Computed values

Crystal; Symmetry; System; Theory; Remark; Result
Al2Ga2InAs5; #119; uniaxial [110] strain of +1.5%; r²SCAN; -; lowest Γ-point phonon frequency excluding acoustic modes (imaginary reported as negative) 53.76 1/cm
Th4N4Cl3F; #8; -; r²SCAN; -; atomic volume 22 Å3/atom
NiCr2In3O6; #12; -; vdW-DF-cx+U; not the ground state; magnetic moment per atom 0.6 μB/atom
IrAlLi2O4; #10; under biaxial strain of +1% in the (100) plane; r²SCAN; without LO-TO splitting; highest-frequency Γ mode without LO–TO splitting 614 1/cm